PBEsol run on NiIr5Ge4 (space group Pm) finished: atomic volume = 15.4 Å^3/atom
GW (G0W0@r²SCAN) run on BaGe3Te4 (space group Pm) finished: theoretical band-gap energy = 0.98 eV
PBEsol run on Co4NiAl5 (space group P4/mmm) finished: elastic constant C33 = 226.0 GPa, elastic constant C44 = 146.7 GPa, VRH Poisson's ratio = 0.279, longitudinal wave speed cL in a polycrystal = 7.133 km s⁻¹, transverse wave speed cT in a polycrystalline solid = 3.950 km s⁻¹, θD from elastic constants = 582.9 K
HISS run on Sr2UCu2S5 (space group C2/m), +1% uniaxial strain along [001] finished: magnetization M = 0.20 μ_B/atom
rVV10 run on Si6H14O5 (space group C2), at 3 GPa (remark: doubtful) finished: reciprocal of the direction-averaged inverse hole effective mass = 2.004 m_e
r²SCAN run on CuZr2Ti (space group P4mm) finished: atomic volume = 18.7 Å^3/atom
M06-SX run on Mg2V2O7 (space group P-1), -3% biaxial strain in the (001) plane finished: theoretical lowest direct bandgap = 5.476 eV
MACE-MPA-0 (machine-learned potential) run on Sc3Hf2ZrRu3Ir3 (space group Imm2), -0.75% biaxial strain in the (010) plane finished: atomic volume = 16.9 Å^3/atom